Calculated properties

[r²SCAN with semicore states] amorphous oxide of Ga and Zn in the atomic ratio 5:1, Ga atom (bonded to 5 O at 1.89 to 2.08 Å), defect-free, quenched sample 8 (remark: such values missed their lab check; a learned potential made the glass): NQCC C_Q for Ga-71 = 20.7 MHz
[r2SCAN meta-GGA] Ag at the coincidence interface of Cu(111) with W(110), one solute atom per 1.11 nm², matched at 10:8 surface cells, rotated by 5.3°, W strained by -0.3% and -2.3% (remark: not checked against measurements; an idealized interface, with no sites tried inside the W; the conductor would break within itself first): E_seg,FS (solute, bulk Cu substitutional site to Cu fracture surface, negative if bound) = -0.60 eV
[PBE0-D3(BJ)//ωB97X-D3(BJ)] gaseous V(NtBu)H3, name: (tert-butylimido)trihydridovanadium (remark: not checked against measurements): VEA = 1.04 eV, electron affinity E(optimized neutral) − E(optimized anion) = 1.73 eV, vertical detachment energy (VDE) of the anion = 2.14 eV
[r²SCAN ΔSCF on r²SCAN+rVV10 geometries] Si0.5Ge0.5(100)-(2×1) slab whose dimer atoms each carry one Cl, surface Ge atom (bonded to Cl, Si and Ge, and to C of the adsorbate; 2.0 Å below the adsorbate-free surface's top heavy atom) beside reacted C2H4 (inserted into a surface Ge-Si bond), coverage 0.82 per nm² (remark: one random arrangement of the alloy; a 3p hole stands in for the 3d one; other products may be lower): binding energy Eb of the germanium 3d5/2 level with respect to the vacuum level of the surface without adsorbates (calibrated to one measured line) = 35.61 eV, Ge 3d5/2 CLS relative to the substrate component = 0.63 eV, initial-state contribution to the substrate-referenced germanium 3d5/2 binding-energy shift = 0.27 eV, core-hole screening contribution to the Ge 3d5/2 BE shift relative to the substrate signal = 0.36 eV
[RPBE-D3//r²SCAN+rVV10] GeH4 adsorbed on Si(111)-(1×1)-Cl with monolayer Cl termination of the top Si atoms, coverage 0.87 per nm², intact (remark: not checked against measurements): binding energy to the surface (negative if bound) = -0.15 eV
[r²SCAN+rVV10] slab model of the orthorhombic Pca21 ZrO2 (001) surface (free-standing, 8 cation layers), polar axis c, bare, faces named by its polarization as cut (remark: not checked against measurements; the film left that phase as it relaxed, and what it became depends on the search): excess normal force per unit width per face along the 5.06 Å cell edge (positive in tension) = 0.23 N/m, half the slab's total excess 2D stress perpendicular to the 5.06 Å lattice vector (tensile positive) = 4.46 N/m
[DFT (PBEsol)] a-SiO2 with 4.1 surface OH sites per nm², band of the symmetric C-H stretch of CH2 bonded to C and N (one mode per cell) at the reacting site after the step (O)2Hf(NEtMe)2* + H2O → (O)2Hf(NEtMe)(OH)* + HNEtMe (earlier: Hf(NEtMe)4 binds at O-H and loses NEtMe as HNEtMe, then the grafted group loses NEtMe as HNEtMe to another O-H), 1.5 nm² cell (remark: such values missed their lab check in r2SCAN+rVV10; one small patch, and a learned potential made the glass; the product may have lower forms): harmonic frequency ω = 2892 cm-1
[rev-vdW-DF2//r²SCAN+rVV10] Ni(111) surface with an adatom, reaction Ni* + CH3COOH(g) → Ni(CH3COO)(g) + 0.5 H2(g) at the added Ni atom (originally bonded to 3 Ni), 1.30 nm² cell (remark: not checked against measurements): ΔE_rxn per atom removed (overall reaction) = 2.21 eV
[PBE0-D3(BJ)/SMD//B3LYP-D4] aqueous oxidation of the Ge-Si bond of Ge(OH)-Si at a corner of a ten-atom cage cut from silicon and capped with H, as on a (111) face, with Si elsewhere (a cluster model of SiGe) by H2O2, 3 further explicit waters, etchant at 1 mol/L, multistep oxidation (remark: this method missed its lab check): ΔG of the product complex vs. separated reactants (25 °C) = -389.8 kJ mol⁻¹
[HSE06 hybrid DFT] cubic yttrium sesquioxide, point defect Cu_Y, charge +1, spin 1/2, on the Y site with 6 O at a mean 2.28 Å, about C1 symmetry, nucleus: Y with 6 O at 2.20 to 2.29 Å, 2.27 Å from the atom with the most spin: N↑ − N↓ in the atom's Voronoi cell = -0.011 electrons, s-projected spin magnetization within the atom's PAW sphere = -0.002 electrons, p-orbital spin population in the atom's PAW sphere = -0.007 electrons, Nd↑ − Nd↓ in the atom's PAW sphere = -0.013 electrons
[DFT (PBEsol)] interstitial C at the Si-terminated CoSi2(111)/Ru(0001) coincidence interface, one solute atom per 0.86 nm², matched at 7:13 surface cells, rotated by 5.2°, Ru strained by 2% and 2% (remark: the same calculation in r2SCAN missed its lab check; an idealized interface, with no sites tried inside the Ru; it's nearly two separate defects in one place; the conductor would break within itself first): Rice-Wang change in work of separation per solute atom, solute on the CoSi2 fracture surface (negative if embrittling) = 1.03 eV
[r²SCAN+rVV10] slab model of the monoclinic Hf0.5Zr0.5O2 (001) surface (P21/c, free-standing, 6 cation layers), Hf and Zr in alternate planes, 2×1 cell, bare, doped with 1 Zn for Hf and 1 O vacancy per 53 Å² cell, dopants in the middle layers (remark: not checked against measurements): effective coordination number averaged over Zn sites = 4.6, mean Zn bond distance = 2.040 Å, average Bader charge on the zinc atoms = 1.34 e, shortest Zn–V_O distance = 2.24 Å, average change in bond vectors far from the dopants = 0.15 Å